Calculated properties

## bixbyite In2O3, Mg-for-In substitution next to a Sn-for-In substitution, charge +1, spin 1/2, on the In site with 6 O at a mean 2.18 Å and the In site with 6 O at a mean 2.19 Å, about C1 symmetry, nucleus: In with 5 O at 2.09 to 2.19 Å, 2.6 Å from the atom with the most spin
HSE results
quadrupole coupling eQVzz/h of ¹¹⁵In: -123 MHz
field-gradient asymmetry η: 0.48
net spin on the atom (in its Voronoi cell): -0.004 electrons
net s spin on the atom (in its PAW sphere): -0.007 electrons
net p spin on the atom (in its PAW sphere): -0.006 electrons
net d spin on the atom (in its PAW sphere): 0.006 electrons